First-principles data

Q: What does DFT-r2SCAN give for Zr2NTe in P63/mmc?
A: The D_calc is 7.587 g cm⁻³, the nearest-neighbor distance averaged over all atoms is 2.487 Å, the lattice constant a is 3.552 Å, the lattice parameter c is 12.99 Å and the average nearest-neighbor distance at the 6-coordinate N site is 2.325 Å.

Q: What does DFT-HSE06 give for AlMo5 in Cmmm?
A: The formation energy is -0.06 eV/atom.

Q: What does r²SCAN+SOC give for TaV2W3 in Amm2?
A: The atomic volume is 15.3 Å^3/atom.

Task: estimate the DFT-PBEsol result for ordered InP0.875As0.125 in P3m1.
Answer: atomic volume 25.7 Å^3/atom

Task: estimate the PET-MAD-S 1.6+D3(BJ) (machine-learned potential) result for ordered Cu2ZnSnSe0.5S3.5 in Pm.
Answer: formation energy -0.61 eV/atom

Q: What does DFT-r2SCAN give for ordered Ga0.75Al0.25P0.5As0.5 in P3m1 (+1.6% uniaxial strain along [1-100]) (remark: without LO-TO splitting)?
A: The maximum zone-center phonon frequency (no LO-TO splitting) is 418 cm-1.

Q: What does PBEsol+D3(BJ) give for NaAgAl2S4 in I-4 (-1% biaxial strain in the (001) plane)?
A: The calculated Eg (direct) is 2.542 eV.

Task: estimate the vdW-DF-cx result for Ti3Ir2NiZnAl2 in Amm2.
Answer: near-Fermi-level density of states (DOS, window half-width ≈ 0.2 eV) 0.592 states/eV per atom

Q: What does DFT-r2SCAN give for Ag2CrInO4 in C2/m (remark: not the ground state)?
A: The electron effective mass is 0.48 m₀.

Task: estimate the PET-MAD-S 1.6+D3(BJ) (machine-learned potential) result for ordered Cd0.6Zn0.4Te in R3m.
Answer: Voigt–Reuss–Hill shear modulus 16.42 GPa, Hill Young's modulus EH 43.71 GPa, elastic stiffness coefficient c11 67.67 GPa, elastic stiffness coefficient c12 30.35 GPa, elastic stiffness coefficient c13 28.12 GPa and elastic stiffness coefficient c33 79.34 GPa

Q: What does DFT-PBEsol give for Mg4AuTl in I422 (remark: without LO-TO splitting)?
A: The maximum zone-center phonon frequency (no LO-TO splitting) is 250 cm-1.

Q: What does DFT (LDA) give for Mg2H2O3 in P-3m1 (-3% uniaxial strain along [11-20])?
A: The frequency of the lowest Γ-point optical mode (negative values denote imaginary frequencies) is 86.25 cm-1.